Relaxed structures from a DFT study of the aqueous cleavage of the Si-P bond of SiH2(OH)-PH2 (a cluster model of phosphorus-doped silicon) by NH2O⁻; 3 further explicit waters

They can include metastable forms and fragments. Learned potentials proposed many of the starting structures.

The reactants' complex (13 H, 1 N, 5 O, 1 P and 1 Si atoms, charge -1, singlet), relaxed in B3LYP-D4 in a continuum of water:
21
pbc="F F F"
O 0.824 0.012 -0.301
Si 2.02 0.523 -1.247
P 1.808 2.645 -2.06
O -1.11 -1.382 -1.371
N -2.006 -1.796 -0.34
O -0.422 1.649 1.349
O 1.098 -1.578 1.857
O -1.645 -0.723 2.235
H 1.096 -1.015 1.037
H 2.186 -0.321 -2.47
H 3.345 0.53 -0.551
H 0.454 2.497 -2.472
H 1.489 3.242 -0.81
H -0.387 -0.841 -0.919
H -1.976 -2.821 -0.329
H 0.069 1.078 0.681
H -0.999 2.217 0.818
H -2.944 -1.553 -0.675
H 0.195 -1.429 2.202
H -1.788 -1.114 1.329
H -1.307 0.178 2.036

The products' complex (13 H, 1 N, 5 O, 1 P and 1 Si atoms, charge -1, singlet), relaxed in B3LYP-D4 in a continuum of water:
21
pbc="F F F"
O 1.756 -0.06 -0.24
Si 1.116 1.354 0.109
P -1.236 -0.84 3.107
O -0.492 1.289 0.644
N -1.421 0.747 -0.312
O -0.769 0.176 -3.041
O 0.361 -2.268 0.324
O 1.853 -0.804 -2.744
H -2.269 0.116 2.931
H 1.723 2.04 1.284
H 1.125 2.28 -1.062
H -1.735 -1.347 4.336
H -0.319 0.064 3.702
H -1.742 -0.137 0.097
H -2.227 1.378 -0.275
H 0.15 -0.175 -3.019
H -0.962 0.402 -2.097
H 0.882 -1.437 0.125
H -0.171 -2.027 1.103
H 2.512 -0.255 -3.193
H 1.866 -0.498 -1.779

An intermediate (13 H, 1 N, 5 O, 1 P and 1 Si atoms, charge -1, singlet), relaxed in B3LYP-D4 in a continuum of water:
21
pbc="F F F"
O -2.912 1.664 -1.283
Si -1.484 0.9 -0.566
P -0.032 2.505 -1.346
O -0.05 -0.13 0.123
N 0.526 0.247 1.366
O -0.334 -2.824 0.17
O 2.049 -0.68 -1.507
O 1.909 -2.103 1.893
H -3.156 2.506 -0.871
H -1.666 -0.279 -1.459
H -1.978 1.004 0.848
H 0.906 2.563 -0.28
H -0.763 3.648 -0.923
H 1.274 -0.478 -0.922
H 1.009 1.142 1.221
H -0.283 -1.832 0.115
H -0.12 -3.129 -0.724
H -0.254 0.459 2.002
H 2.556 -1.339 -1.012
H 1.305 -2.646 1.352
H 1.498 -1.198 1.801

An intermediate (13 H, 1 N, 5 O, 1 P and 1 Si atoms, charge -1, singlet), relaxed in B3LYP-D4 in a continuum of water:
21
pbc="F F F"
O 0.846 1.196 -0.022
Si 0.713 1.25 -1.653
P -1.635 1.995 1.769
O 0.905 -0.263 -2.341
N -0.115 -1.218 -1.989
O -0.255 -2.491 1.728
O -1.981 -0.933 0.137
O 2.058 -0.982 1.175
H 0.009 1.409 0.548
H -0.611 1.8 -2.02
H 1.841 1.99 -2.248
H -0.706 2.295 2.809
H -1.573 3.3 1.197
H 0.405 -2.039 -1.665
H -0.539 -1.49 -2.882
H 0.581 -1.995 1.578
H -1.361 -0.943 -0.636
H -1.843 -0.056 0.557
H -0.92 -1.983 1.21
H 2.515 -0.671 1.971
H 1.665 -0.171 0.775
